[rev-vdW-DF2] the reaction CH2C* → CH2* + C* on Al/Ni-terminated NiAl(110) (remark: this method missed its lab check): Ea from the adsorbed reactant = 1.67 eV
[ωB97X-D3(BJ)] gaseous Ru(C2H5)(CH3O)(CO)2: permanent electric dipole moment (μ) = 1.44 D
[r2SCAN] amorphous InGaZnO_x (In/Ga/Zn molar ratio 1/1/4), O atom (bonded to 2 In and 2 Zn; 3.34 Å from the defect) at an O vacancy (charge 0; the missing O was bonded to 2 In and 2 Zn; nearest metals In at 1.8 Å, In at 2.2 Å, Zn at 2.4 Å, Zn at 3.0 Å and Zn at 3.4 Å) (remark: not checked against measurements; a learned potential made the glass; it may ionize in a larger cell; with the core hole its sign may differ): O 1s XPS binding energy shift (initial-state approximation) referenced to the mean of all O sites in the defect-free film = -0.05 eV, initial-state ΔBE(O 1s) vs. the same atom without the defect = -0.19 eV
[RPBE on rescaled rev-vdW-DF2 geometries] B-doped Rh(111) (one substitutional B in the topmost layer), B moves off-site on relaxation (remark: the same calculation in rev-vdW-DF2 missed its lab check on pure metals): substitutional impurity formation energy (μ_B set by gaseous BH3 minus 3/2 H2, μ_Rh by bulk solid Rh) = -0.44 eV, segregation energy relative to the equivalent site 4.3 Å below the surface (negative if this site is favored) = -0.75 eV
[scalar-relativistic r²SCAN] pair of neutral He and I atoms in vacuum, interaction energy as a fraction of the bare internuclear repulsion, lowest state identified (remark: not checked against measurements): interatomic screening function at 0.35 Å separation = 0.147, interatomic screening function at 0.4 Å separation = 0.121, interatomic screening function at 0.45 Å separation = 0.101, interatomic screening function at 0.5 Å separation = 0.0861, interatomic screening function at 0.6 Å separation = 0.0629, interatomic screening function at 0.7 Å separation = 0.0457
[r2SCAN] SiO2 [P3121], α-quartz structure, in shear on (01-11) along [-12-1-3], other stresses relaxed (remark: the indices depend on the axes' setting, which may be turned 180° about c from the usual one): strain energy at 1.4% shear strain = 0.3 meV/atom, strain energy at 3.5% shear strain = 1.7 meV/atom, strain energy at 7% shear strain = 6.4 meV/atom, strain energy at 10.5% shear strain = 14.1 meV/atom, strain energy at 14% shear strain = 24.6 meV/atom, strain energy at 17.5% shear strain = 38.1 meV/atom
[PBE0-D3(BJ)//ωB97X-D3(BJ)] gas-phase silylation reaction Pt(CH3)2(CO)2 + SiH4 → Pt(SiH3)(CH3)(CO)2 + CH4 (remark: not checked against measurements): ΔH_rxn at 298 K = -92.2 kJ/mol
[LAK on r²SCAN geometries] amorphous In-Ga-Zn oxide (In:Ga:Zn = 10:1:1), In atom (bonded to 5 O; 3.59 Å from the defect) at an O vacancy (charge 0; the missing O was bonded to 2 In and 1 Ga; nearest metals Ga at 1.8 Å, In at 2.1 Å, In at 2.6 Å, In at 3.1 Å and In at 3.2 Å) (remark: such values missed their lab check, which had only other elements; a learned potential made the glass; it may ionize in a larger cell; the sign means little, as η is near 1): C_Q (e²qQ/h) of ¹¹⁵In = -132 MHz
[r²SCAN+rVV10] a free-standing (001) film of 5 cation layers cut from non-polar orthorhombic (Pbcn) ZrO2, indexed on a 5.0 × 5.6 × 5.2 Å cell, bare (remark: not checked against measurements; the Pbcn crystal isn't quite a minimum): average metal–oxygen bond distance for O bonded to 2 cations on the side with the lower vacuum level = 1.98 Å, average Bader charge QB of oxygen with 2 neighbouring cations at the face where the vacuum level is lower = -1.28 e, average metal–oxygen bond distance for O bonded to 3 cations on the side with the lower vacuum level = 2.16 Å, average Bader charge QB of oxygen with 3 neighbouring cations at the face where the vacuum level is lower = -1.38 e
[CCSD(T)//ωB97X-D3(BJ)] I atom loss on electron ionization of gaseous CF3CH2I leaving a rearranged CF3CH2⁺ cation and 2 free electrons, parent molecule: 1,1,1-trifluoro-2-iodoethane: 0 K thermochemical limit for the reaction = 11.32 eV
[LDA on r²SCAN+rVV10 geometries] freestanding (-101)-oriented monoclinic Hf0.5Zr0.5O2 (P21/c) thin film with a thickness of 8 cation layers, alternating Hf and Zr planes, 1 O per surface per 35 Å² cell replaced by 2 Cl each (remark: not checked against measurements): surface energy γ (mean of both faces, relative to the crystal and free HCl and H2O at 0 K) = 0.63 J m⁻², E_rel w.r.t. bulk monoclinic P21/c, HCl(g) and H2O(g) at 0 K = 171.7 meV per cation, ΔE per O → 2 Cl exchange vs. the bare slab (HCl in, H2O out, negative if favorable) = -2.077 eV, abs(E_vac(top face) − E_vac(bottom face)) = 0.00 eV
[TASK] nitrogen vacancy (V_N) in the vicinity of the Si3N4/Si(111) interface, 2.9 Å from interface 2 in a-Si3N4, coordinated by 3 Si (remark: one site in one model; includes a wider rearrangement of the stack; the same calculation in HSE06 missed its lab check): effective correlation energy U_eff at charge state 0 = -2.44 eV